Task: estimate the HSE06 result for Be2SSe (space group I-42d).
Answer: computed direct band gap 3.719 eV

Task: estimate the HSE06 result for Ba2CuAuO4 (space group P4/mmm) (-3% biaxial strain in the (100) plane, other dimensions held).
Answer: computed band gap E$_{g}$ 0.00 eV